Calculated properties

MACE-MPA-0 (machine-learned potential) predicts that TlSbF4 (C2) (+2% biaxial strain in the (001) plane) has a strain energy per atom of 0.860 meV/atom and a mean biaxial stress (tension positive) of 0.294 GPa.